Simulation summary

BC8 Si (110) surface, 9.3 Å film, hydrogen-capped | r²SCAN | centre-to-centre vertical distance between the film's highest and lowest atoms other than hydrogen: 9.099 Å | d_min (non-H atoms only): 2.301 Å
C (110) surface (space group Fd-3m), 8.8 Å film, hydrogen-capped | r²SCAN | centre-to-centre vertical distance between the film's highest and lowest atoms other than hydrogen: 7.502 Å | d_min (non-H atoms only): 1.521 Å
SiGe (100) surface (space group Pmma), 5.9 Å film, hydrogen-capped | PBE | centre-to-centre vertical distance between the film's highest and lowest atoms other than hydrogen: 3.943 Å | d_min (non-H atoms only): 2.357 Å
SnGe (space group P63mc), (10-10) surface, 3.7 Å film, hydrogen-capped | LDA | centre-to-centre vertical distance between the film's highest and lowest atoms other than hydrogen: 1.176 Å | d_min (non-H atoms only): 2.590 Å
hexagonal-diamond Ge (10-11) surface, 10.7 Å film, hydrogen-capped | PBEsol | centre-to-centre vertical distance between the film's highest and lowest atoms other than hydrogen: 10.51 Å | d_min (non-H atoms only): 2.435 Å
SiSn (space group Imm2), (100) surface, 8.4 Å film, hydrogen-capped | PBEsol | centre-to-centre vertical distance between the film's highest and lowest atoms other than hydrogen: 6.516 Å | d_min (non-H atoms only): 2.343 Å
2H-SiC (11-20) surface (space group P63mc), 6.2 Å film, hydrogen-capped | PBEsol | centre-to-centre vertical distance between the film's highest and lowest atoms other than hydrogen: 4.585 Å | d_min (non-H atoms only): 1.871 Å
gray tin (Sn), (111) surface, 18.8 Å film, hydrogen-capped | PBEsol | centre-to-centre vertical distance between the film's highest and lowest atoms other than hydrogen: 15.91 Å | d_min (non-H atoms only): 2.813 Å
GeSi3 (space group Pmn21), (100) surface, 7.8 Å film, hydrogen-capped | PBEsol | centre-to-centre vertical distance between the film's highest and lowest atoms other than hydrogen: 5.817 Å | d_min (non-H atoms only): 2.340 Å